First-principles data

rev-vdW-DF2 predicts that SiCl adsorbed on the silicon-terminated (112) face of tetragonal WSi2 already covered with 12.1 oxygen atoms per square nanometer (lateral cell area: 1.24 nm²) (remark: the surface itself rearranges; the layer rearranges into a higher form than its reference, and a lower one may exist; an adsorbed state may be short-lived; may include a further rebuilding of the surface) has a shortest silicon-silicon bond from adsorbate to surface of 2.35 Å, a shortest adsorbate-to-substrate Si–W bond distance of 2.63 Å and a silicon–chlorine bond length in the adsorbate of 2.13 Å.